formula	space group	case	method	remark	formation energy [eV]
ScCr2Pd9	P4/mmm	neutral Pd-on-Sc antisite, 48-atom cell, from the pure elements	PET-OMat-S (machine-learned potential)	not the ground state	3.29
PdPt₃Se₈	-	neutral Se monovacancy (next to 1 Pd and 2 Pt) in a sheet, 48-atom cell, chemical potentials of the pure elements	DFT-PBEsol	-	1.82